Compound & Space group & System & Method & Result \\
\hline
AuZn & No. 198 & - & DFT (r2SCAN) & lattice parameter a 5.027 angstrom; ρ_calc 13.72 g cm⁻³; average distance from each atom to its closest neighbor 2.666 angstrom \\
BeZnSi2Sb4 & I-4 & - & DFT-PBEsol & direction-averaged hole mass mh (harmonic mean) 0.144 m_e; Hill shear modulus 36.43 GPa; E_VRH 90.74 GPa; second-order elastic constant C11 93.77 GPa; second-order elastic constant C12 42.36 GPa; second-order elastic constant C13 42.01 GPa \\
Na2TaBiO6 & No. 146 & ε_biax = +1.6% in the (0001) plane & DFT-PBEsol & average volume per atom 12.7 Å³/atom \\
InNi2Ga & No. 123 & - & DFT-PBEsol & second-order elastic constant C13 124.7 GPa; second-order elastic constant C33 197.0 GPa; second-order elastic constant C44 69.80 GPa; Drude plasma energy ħω_p averaged over directions 6.527 eV; unscreened plasma energy in the basal plane 6.812 eV; bare c-axis plasma frequency ωp,c 5.915 eV \\
BaLa3Pd & I4mm & - & DFT (r2SCAN) & ρ_calc 5.545 g cm⁻³; average distance from each atom to its closest neighbor 2.975 angstrom; lattice parameter a 5.917 angstrom; cell parameter along the c axis 11.30 angstrom; avg. 1NN shell distance (La site) 2.945 angstrom \\
Ag2PbSTe2 & Cmc21 & on the lattice of Ag2GeSTe2 & DFT-PBEsol & DOS near EF (about ±0.4 eV) 0.450 states/eV per atom \\
RbAgO2 & No. 15 & - & DFT (r2SCAN) & ΔEf -0.75 eV per atom \\
ZrTi3Co4Si4 & I4mm & - & DFT-PBEsol & ΔEf -0.83 eV per atom \\